DFT results

A Ga atom (bonded to 5 O; 3.31 Å from the defect) at an O vacancy holding one H (charge -1; as H on metal; the missing O was bonded to 2 Ga and 1 Zn; nearest metals Ga at 1.4 Å, Zn at 1.8 Å, Ga at 2.2 Å, Ga at 3.1 Å and Ga at 3.2 Å) in amorphous gallium zinc oxide with an atomic Ga:Zn ratio of 2:1 was studied in HSE06 on r2SCAN geometries (remark: such values missed their lab check; a learned potential made the glass; metals trap two of the electrons), where its NQCC C_Q for Ga-71 equals -16.4 MHz. Within HSE06 on r2SCAN geometries, a Ga atom (bonded to 4 O; 3.88 Å from the defect) at interstitial H (charge -1; as H on metal; nearest metals Zn at 1.6 Å, Ga at 1.7 Å, Ga at 3.0 Å, Ga at 3.1 Å and Ga at 3.6 Å) in amorphous gallium zinc oxide with an atomic Ga:Zn ratio of 5:1 (remark: such values missed their lab check; a learned potential made the glass; usually not the lowest form at this charge) is found to have a NQCC C_Q for Ga-71 of -18.0 MHz. A Ga atom (bonded to 5 O at 1.87 to 2.12 Å) (the higher in coupling of 2 such) in amorphous indium gallium oxide with an atomic In:Ga ratio of 1:2 (pristine, quenched model 3) was studied in r²SCAN (remark: such values missed their lab check; a learned potential made the glass), where its NQCC C_Q for Ga-71 equals -12.6 MHz and its asymmetry parameter η of the electric field gradient tensor equals 0.69. A Ga atom (bonded to 5 O at 1.90 to 1.93 Å) in amorphous indium gallium oxide with an atomic In:Ga ratio of 1:5 (pristine, quenched model 4) was studied in HSE06 on r2SCAN geometries (remark: such values missed their lab check; a learned potential made the glass), where its NQCC C_Q for Ga-71 equals 20.8 MHz. A Ga atom (bonded to 4 O; 2.48 Å from the defect) at an O vacancy holding one H (charge +1; as H on metal; the missing O was bonded to 3 Ga; nearest metals Ga at 1.8 Å, Ga at 2.0 Å, Ga at 2.5 Å, Ga at 3.4 Å and In at 3.6 Å) in amorphous oxide with a metal composition of In:Ga:Zn = 1:4:1 was studied in LAK on r2SCAN geometries (remark: such values missed their lab check; a learned potential made the glass), where its NQCC C_Q for Ga-71 equals 22.9 MHz. A Ga atom (bonded to 4 O; 2.40 Å from the defect) at an O vacancy holding two H (charge 0; as two H on metals; the missing O was bonded to 3 Ga; nearest metals Ga at 1.7 Å, Ga at 2.1 Å, Ga at 2.9 Å, Ga at 3.2 Å and Ga at 3.5 Å) in non-crystalline Ga₂O₃ was studied in LAK on r2SCAN geometries (remark: such values missed their lab check; a learned potential made the glass), where its NQCC C_Q for Ga-71 equals -17.9 MHz.